formula	symmetry	system	method	remark	result
4H-SiC	P63mc	Si on C's site next to Ti on Si's site, 4H polytype, charge +1, spin 1/2, on the quasi-cubic site of C and the quasi-cubic site of Si, about C3v symmetry, nucleus: C with 4 Si at 1.97 to 2.00 Å and 1 Ti at 2.16 Å, 4.66 Å from the atom with the most spin	r²SCAN on HSE06 geometries	in a test radical the isotropic part was over 25% off the all-electron value	¹³C Fermi contact term a 4.95 MHz; b(¹³C) (where A∥ = a + 2b) 3.32 MHz
cubic diamond (carbon)	-	cobalt substitutional, charge 0, spin 1/2, about C2v symmetry, nucleus: C with 4 C at 1.52 to 1.56 Å, 2.48 Å from the atom with the most spin, mean of 4 alike	DD-PBE0 on HSE06 geometries	-	¹³C Fermi contact term a -7.16 MHz; b(¹³C) (where A∥ = a + 2b) 0.57 MHz; ∫(ρ↑ − ρ↓) dV over the atom's Voronoi cell -0.003 electrons